DFT results

According to r²SCAN, ZrMnNi6 (space group P4/mmm) has a density of states within about 0.2 eV of the Fermi level of 0.691 states/eV per atom, a spin polarisation near the Fermi level of -48.08 %, a shear modulus (Hill average) of 87.93 GPa, a Young's modulus (Hill average) of 226.9 GPa, an elastic constant C11 of 311.6 GPa and an elastic constant C12 of 89.28 GPa. According to HSE06, orthorhombic GaInPd4Nb2 (space group #47) has a density of states within about 0.2 eV of the Fermi level of 0.508 states/eV per atom. At the r²SCAN level, orthorhombic Al3PtY4 (space group #25) shows a density of states within about 0.2 eV of the Fermi level of 0.721 states/eV per atom. According to vdW-DF-C09, cubic Sn2Cu (space group #225) (remark: doubtful) has a density of states within about 0.2 eV of the Fermi level of 0.482 states/eV per atom and a mean Fermi velocity of 11.05 10⁵ m/s. At the AM05 level, tetragonal Pt5Rh (space group #123) (biaxial ε_∥ = +1.5%, (001) plane) shows a density of states within about 0.2 eV of the Fermi level of 1.859 states/eV per atom. At the HSE06 level, cubic PbPtMgLi (space group #216) shows a density of states within about 0.2 eV of the Fermi level of 0.236 states/eV per atom, a mean Fermi velocity of 11.04 10⁵ m/s, a shear modulus (Hill average) of 32.61 GPa, a Young's modulus (Hill average) of 86.07 GPa, an elastic constant C11 of 99.12 GPa and an elastic constant C12 of 69.73 GPa. According to BEEF-vdW, Pd4AuAgSn4 (space group Pm) has a density of states within about 0.2 eV of the Fermi level of 0.351 states/eV per atom. At the r²SCAN level, cubic Al4ZrNb (space group #216) shows a density of states within about 0.2 eV of the Fermi level of 0.373 states/eV per atom.